First-principles data

Formula & Space group & System & Functional & Remark & Result \\
\hline
orthorhombic ZrSi2O6 & C222 & - & DFT-PBEsol & doubtful & hole mass (harmonic mean over directions) 1.979 m_e \\
orthorhombic Zr3SiO8 & Immm & - & DFT-PBEsol & - & calculated band gap 2.5 eV \\
BiScN2 & C2/m & - & PET-OMat-S (machine-learned potential) & without LO-TO splitting & top optical phonon 518 cm⁻¹ \\
YScGa2N4 & P2/m & on the lattice of YScAl2N4 & DFT (LDA) & - & calculated smallest direct gap 1.256 eV \\
monoclinic Cr3MnTe4 & P2/m & - & WC & - & net moment 1.8 μB per atom \\
trigonal In3GaN4 & P3m1 & - & DFT (r2SCAN) & - & calculated smallest direct gap 0.271 eV \\
Co3NiCu2 & Cm & +2% uniaxial strain along [010] & DFT-PBE & - & volume 11 Å³ per atom \\
monoclinic CuZnS2 & C2/m & - & PBE+D3 & - & density of states within about 0.2 eV of the Fermi level 0.332 states/eV per atom; mean Fermi velocity 5.704 10⁵ m/s \\
orthorhombic Ga4PAs2Sb & Amm2 & - & SevenNet-l3i5+D3(BJ) (machine-learned potential) & - & bulk modulus 65 GPa \\
monoclinic Nb2WMoO8 & C2/m & +2.4% biaxial strain in the (100) plane & hybrid DFT (HSE06) & - & net moment 0.1 μB per atom \\
orthorhombic WMoSiN & Pmm2 & +2% uniaxial strain along [010] & PET-MAD-S 1.6 (machine-learned potential) & - & volume 13 Å³ per atom \\
rhombohedral ScFeO3 & R3c & - & PET-OMat-S (machine-learned potential) & - & elastic constant C44 78.01 GPa; Poisson's ratio (Hill average) 0.305; longitudinal speed of sound in a polycrystal 7.862 km/s; transverse speed of sound in a polycrystal 4.163 km/s; elastic Debye temperature 618.5 K \\
Mg2SnS3 & Immm & - & DFT (r2SCAN) & doubtful & mean electron mass 0.28 electron masses \\
monoclinic In3Cu5O4 & Cm & - & rSCAN & - & calculated band gap 0.0 eV \\
Bi2Te2Se & - & 2D sheet & DFT (LDA) & - & mean electron mass 0.09 electron masses \\
tetragonal ScTaO4 (scandium tantalate) & P-4m2 & at 10 GPa & DFT-PBEsol & - & mean electron mass 0.62 electron masses \\